Simulation summary

| Formula | Case | Functional | Remark | Combined formation (lowest) and long-range migration energy, E_f + E_b, in the +2 charge state [eV] |
|---|---|---|---|---|
| a-InGaZnO4 containing one V_O | 168-atom model no. 4, E_F = E_CBM, chemical potential from ½O2 | DD-PBE0 | a learned potential made the glass; not checked against measurements | 4.61 |